Computed values

compound & space group & case & method & remark & result \\
\hline
hexagonal WN$_{2}$(11$\bar{2}$0) & P6$_{3}$/mmc, no. 194 & 5.9 Å thick film & PBE & - & work function 3.93 eV \\
3R-WS$_{2}$ & - & Se atom occupying a S lattice site (SeS) (site 1 of 2), 1/24 substitution & PBE+D3(BJ) & - & substitution energy 0.61 eV \\
β-Zr$_{2}$N$_{2}$S(11$\bar{2}$0) & - & 5.4 Å thick film & r2SCAN & doubtful: it includes the strain energy of another functional's geometry & surface energy 1.50 J/m² \\
fluorite-type CoSi$_{2}$ & Fm$\bar{3}$m, no. 225 & neutral Si self-interstitial (Si$_{\mathrm{i}}$), Si-rich limit, 24-atom supercell & PBE & - & defect formation energy 2.11 eV \\
orthorhombic FeCoP & Pnma, no. 62 & - & SevenNet-l3i5 (machine-learned potential) & - & volume 10.8 Å³ per atom \\
trigonal Ga$_{2}$SeS & P3m1, no. 156 & 2D sheet, 2-layer stack & PBE+D3(BJ) & - & cleavage energy 0.30 J/m² \\
orthorhombic Hf$_{2}$ZrMoPb$_{2}$ & Immm, no. 71 & - & PBEsol & - & density of states within about 0.2 eV of the Fermi level 0.515 states/eV per atom; shear modulus (Hill average) 27.08 GPa; Young's modulus (Hill average) 75.02 GPa \\
Ga2AlAs3 & Imm2 & (010) surface, 12.1 Å film & r2SCAN & - & electron affinity 4.13 eV \\